Simulation summary

formula; space group; case; functional; remark; result
SrRh2B2; Fddd; Ta substituting for Sr, 1 in 8; v2-sregTM; -; density of states within about 0.4 eV of the Fermi energy 0.363 states/eV per atom
Co₂Si; Pnma; (110) surface, 8.8 Å thick film; LDA; doubtful: it includes the strain energy of another functional's geometry; γ_surf 3.32 J/m²
LaZn₃Si; I4mm; (100) surface, 8.3 Å thick film; r2SCAN+SOC; -; density of states within about 0.2 eV of the Fermi energy 0.589 states/eV per atom
ordered MgS₀.₂Te₀.₆Se₀.₂; Cm; -; HSE06; -; enthalpy of formation -1.19 eV atom⁻¹
modified-fluorite RuO₂; -; N substitutional on O (N_O), 1 out of 32; r2SCAN; -; ΔE_sub 2.74 eV
Nb2Ir2In; P4/mbm; -; OFR2; -; density of states within about 0.2 eV of the Fermi energy 0.528 states/eV per atom
Ag₃In; P6₃/mmc; (101̄0) surface, 10.2 Å thick film; PBEsol; -; E_vac − EF 4.37 eV
Zr₃Cr₂N₅; C2/m; neutral Cr monovacancy (V_Cr), 30-atom supercell; PBEsol; -; "density of states within about 0.4 eV of the Fermi energy 0.257 states/eV per atom; DOS spin polarization near EF -26.92 %; total spin moment ms of the cell 10.29 Bohr magnetons; largest local spin magnetic moment μ_spin 2.101 Bohr magnetons"
Pb2HgO2Cl2; C2/m; -; r2SCAN+rVV10; -; average spacing between neighboring layers 6.558 angstrom
Zr4FeGa; P4/mcc; -; LDA; -; density of states within about 0.4 eV of the Fermi energy 1.222 states/eV per atom
Y₆RuGa₂; P6̄2m; (101̄0) surface, 6.7 Å thick film; r2SCAN; -; γ_surf 1.13 J/m²
Pd₄Ni₅; I4/mmm; neutral Ni monovacancy (V_Ni) (next to 8 Ni and 4 Pd), 27-atom supercell; r2SCAN; doubtful; total spin moment ms of the cell 16.1 Bohr magnetons
Pd2AuBi; Fm-3m; (110) surface, 4.6 Å film; HSE06; doubtful; density of states within about 0.2 eV of the Fermi energy 0.482 states/eV per atom
Mg₆LaSc; P4/mmm; W substitutional on Sc (W_Sc), 1 out of 4; r2SCAN; -; ΔE_sub 3.39 eV
ZrSnSe4; Imm2; sheet, 1 layer; vdW-DF-cx; doubtful; IP 5.55 eV
YMnCo₄; F4̄3m; -; AM05; -; "density of states within about 0.4 eV of the Fermi energy 1.110 states/eV per atom; DOS spin polarization near EF -65.98 %; largest local spin magnetic moment μ_spin 3.631 Bohr magnetons"
Ti₂C; -; (100) film, approximately 10 Å thick; r2SCAN; -; E_vac − EF 2.61 eV
AuCu4In; F-43m; neutral Cu vacancy, 24-atom cell, from the pure elements; r2SCAN; -; formation energy 0.67 eV
LiZnBO₃; P1̄; -; HSE06; -; "calculated largest energy gap near the Fermi level 5.545 eV; calculated energy separation between the highest filled and lowest empty states 5.545 eV"
MnFeAl₂; Fm3̄m; neutral Al monovacancy (V_Al), 32-atom supercell; r2SCAN; -; "average outward breathing displacement of the defect's nearest neighbours -0.334 angstrom; greatest distance moved by any host atom 0.753 angstrom"
Ge₅Si₂C; Cmm2; As substitutional on C (As_C), 1 out of 4; r2SCAN; -; density of states within about 0.4 eV of the Fermi energy 0.155 states/eV per atom
Sr2CaIn4O9; R32; -; r2SCAN; -; atomic volume 14.5 Å³ per atom
Cd2Zn3Se5; R3m; Bi substituting for Cd (site 2 of 2), 1 in 6; AM05; -; "calculated largest energy gap near the Fermi level 0.894 eV; calculated energy separation between the highest filled and lowest empty states 0.000 eV"
CaSiN₂; I4̄2d; (110) surface, 5.5 Å thick film; HSE06; -; electron affinity χ 1.47 eV